DFT results

According to SevenNet-0+D3(BJ) (machine-learned potential), orthorhombic Bi₂Ca₄O₂Sr (space group Pmm2) has a formation energy per atom of -1.86 eV per atom.